Calculations on the neutral Mg vacancy (V_Mg) (site 3 of 3) in SrMg6In6 (C2/m) (26-atom cell) with TM yield an electronic DOS in a window of about ±0.4 eV centered on the Fermi energy of 0.433 states/eV per atom.